| compound | symmetry | theory | result |
|---|---|---|---|
| BaAu2F12 | P-4m2 | r2SCAN+rVV10 | closest Au–F contact distance 1.89 Å; closest Ba–F contact distance 2.78 Å |
| CoNi$_8$Ir$_2$ | #12 | r2SCAN | mean Co Bader volume 10.6 Å^3; mean Ni Bader volume 10.4 Å^3; mean Ir Bader volume 15.5 Å^3 |
| Y2Ni3RuP4 | P-4m2 | r2SCAN | number of electrons in occupied 4d states per Y atom 2.3; mean energy of the filled yttrium 4d states measured from the Fermi level -3.66 eV; number of electrons in occupied 3d states per Ni atom 8.8; mean energy of the filled nickel 3d states measured from the Fermi level -2.93 eV; number of electrons in occupied 4d states per Ru atom 7.4; mean energy of the filled ruthenium 4d states measured from the Fermi level -3.08 eV |
| Pd$_6$Zn | #166 | r2SCAN | volume per atom 14.8 Å3/atom |
| Ta2WMo2Si3 | Ibam | r2SCAN | mean ε2 over 800–2500 nm (interband only, no Drude term) 55 |
| BaHfN$_2$ | #129 | r2SCAN | shear modulus G 44.9 GPa; E 119 GPa; transverse contraction ratio 0.32; density 7.97 g cm⁻³; bulk modulus of elasticity 109 GPa; universal elastic anisotropy index 1.5 |
| Eu$_3$P$_6$O$_6$N$_8$ | #147 | r2SCAN | magnetic moment per atom 0.91 Bohr magnetons per atom |
| Ca3Mn2W2O12 | P1 | r2SCAN+U | volume per atom 11.9 Å3/atom |
| Zr$_2$NbPd | #123 | r2SCAN | elastic constant C$_{11}$ 178 GPa; elastic constant C$_{12}$ 138 GPa; elastic constant C$_{13}$ 104 GPa; elastic constant C$_{33}$ 182 GPa; elastic constant C$_{44}$ 54.4 GPa; elastic constant C$_{66}$ 54.8 GPa |
| Zr$_6$RhTe$_2$ | #189 | r2SCAN | interband part of Im ε(ω) at a photon energy of 3 eV 14; interband part of Im ε(ω) at a photon energy of 5 eV 8.1 |
| C$_7$H$_4$N$_2$F$_2$ | #2 | HSE06 | calculated electronic band gap 4.66 eV |
| Sb$_3$O$_7$F | #65 | r2SCAN | volume per atom 11.9 Å3/atom |
| LaCuGa$_2$Al | #119 | r2SCAN | CIELAB lightness L* 79; CIE a* -2; CIE 1976 b* coordinate 2; C*$_{ab}$ 3 |
| TaIrAl$_2$ | #123 | r2SCAN | total DOS at the Fermi energy calculated with SOC 0.23 per eV per atom; E$_{coh}$ (SOC) 5.93 eV atom⁻¹ |
| NaTl-type LiGa | - | r2SCAN | average QTAIM charge of Li 0.85 e; average QTAIM charge of Ga -0.85 e |
| β-NbPd$_3$ | - | r2SCAN | ΔE$_f$ -0.44 eV atom⁻¹ |